First-principles data

| Crystal | Space group | Case | Theory | Remark | Result | observed |
|---|---|---|---|---|---|---|
| zinc-blende gallium phosphide | F4̄3m | - | r2SCAN | - | computed smallest direct gap 2.282 eV | smallest direct gap = 2.8 eV |
| orthorhombic TiCoAs | Pnma | - | PBE | - | heat of formation -0.79 eV/atom | - |
| Mo3ZrS8 | P-6m2 | - | r2SCAN+D3(BJ) | - | heat of formation -1.13 eV/atom | - |
| cubic AgCl (silver chloride) | Pm3̄m | - | GW (G0W0 from LDA) | - | computed smallest direct gap 3.760 eV | AgCl (Fm-3m): smallest direct gap = 5.15 eV (single crystal, direct transition at zone centre) |
| CsCl-type CdAg | - | - | LDA | doubtful | mean carrier speed at the Fermi energy 14.91 10⁵ m/s | - |
| trigonal WMoAl₁₀ | P312 | under biaxial strain of +2% in the (0001) plane | r2SCAN | - | electronic DOS in a window of about ±0.4 eV centered on the Fermi energy 0.191 states/eV per atom | - |
| rhombohedral InAl₄P₂As₃ | R3m | -1% [0001] uniaxial strain | PBEsol | - | length of lattice vector a 4.018 Å; c-axis lattice parameter 48.79 Å; mass per unit volume 3.721 g/cc; average nearest-neighbour interatomic distance 2.427 Å; shortest P nearest-neighbour distance 2.362 Å; longest center-to-vertex distance in the P coordination polyhedron 2.531 Å | - |
| TiNiAl | Amm2 | +1% uniaxial strain along [010] | LDA | - | mean atomic volume 13.3 Å³ per atom | - |
| rhombohedral PbSnS₂ | R3̄m | - | PET-OMat-S (machine-learned potential) | - | mean atomic volume 26.0 Å³ per atom | - |
| Rb6GaAlO6 | Cm | -3.6% biaxial strain in the (001) plane | PBE | - | length of lattice vector a 7.129 Å; b lattice parameter 11.26 Å; c-axis lattice parameter 7.224 Å; mass per unit volume 4.153 g/cc; average nearest-neighbour interatomic distance 2.235 Å; shortest O nearest-neighbour distance 1.777 Å | - |
| orthorhombic Zr₂N₂ClBr | Pmm2 | under biaxial strain of +0.8% in the (001) plane | MACE-MPA-0+D3(BJ) (machine-learned potential) | - | mean atomic volume 20.8 Å³ per atom | - |
| rock-salt hafnium nitride | Fm3̄m | - | PBE | - | elastic tensor component C44 116.9 GPa; ν_VRH 0.258; polycrystalline P-wave velocity 5.951 km/s; polycrystalline transverse sound velocity 3.397 km/s; Debye temperature from elastic wave velocities 494.1 K | C44 = 150 GPa (rock salt), Poisson's ratio = 0.25 (cubic), Debye temperature = 421 K (B1, calorimetric, computed per mole of metal atoms, not per mole of all atoms, low-temperature specific heat) |
| orthorhombic Pb₂ZrTiO₆ (PZT 50/50) | Amm2 | - | PBEsol | - | mean atomic volume 13.5 Å³ per atom | - |
| RbF | Fm-3m | +2% uniaxial strain along [110], other dimensions held | LDA | - | computed smallest direct gap 5.778 eV | unstrained RbF (NaCl structure, Fm-3m): band gap = 10.3 eV |
| tetragonal SrHfBi₂Sb₄ | P4/mmm | - | PBEsol | - | length of lattice vector a 5.176 Å; c-axis lattice parameter 8.111 Å; mass per unit volume 8.948 g/cc; average nearest-neighbour interatomic distance 3.226 Å; shortest Bi nearest-neighbour distance 3.159 Å; longest center-to-vertex distance in the Bi coordination polyhedron 4.056 Å | - |
| W4N3 | I4/mmm | - | PET-OMAD-S (machine-learned potential) | - | lowest Γ-point phonon frequency excluding acoustic modes (imaginary reported as negative) -190.9 1/cm | - |
| CsAuSe | Cmcm | - | PBE | - | relative permittivity ε_r (electronic contribution, averaged over directions) 4.311; orientationally averaged refractive index in the long-wavelength limit 2.076 | - |
| Sb2O3 | Fd-3m | - | r2SCAN+D4 | - | m_e* 0.57 m_e | - |
| K4Ag2AsBi | Amm2 | +1.5% biaxial strain in the (001) plane | PET-MAD-S 1.6+D3(BJ) (machine-learned potential) | - | strain energy per atom 1.509 meV per atom; ⟨σ_∥⟩ (tension positive) 0.456 GPa | - |
| cubic Sr₂HfSnO₆ | Fm3̄m | 4 GPa | PBE | - | m_e* 0.35 m_e | - |
| A-lanthana | - | -3% (0001) biaxial strain, out-of-plane dimension fixed | PBE | - | relative permittivity ε_r (electronic contribution, averaged over directions) 4.847 | unstrained La2O3 (P-3m1): electronic permittivity = 4 (from refractive index squared) |
| monoclinic GeSi₁₃ | Cm | - | PBEsol | - | length of lattice vector a 12.78 Å; b lattice parameter 3.856 Å; c-axis lattice parameter 11.56 Å; mass per unit volume 2.566 g/cc; average nearest-neighbour interatomic distance 2.355 Å; angle between the a and c axes of the conventional cell 95.75 ° | - |
| rhombohedral BaTiO3 | R3m | +1% uniaxial strain along [0001] | PBEsol+U | - | computed electronic band gap 2.88 eV | unstrained BaTiO3 (P4mm): band gap = 3.23 eV |
| TaNbC2 | P-3m1 | - | PBE+SOC | - | electronic DOS in a window of about ±0.2 eV centered on the Fermi energy 0.443 states/eV per atom; mean carrier speed at the Fermi energy 4.307 10⁵ m/s | - |